Computed values

PET-OMAD-S (machine-learned potential) gives PbSi$_5$N$_8$ [Pm] a volume of 11.4 Å³ per atom.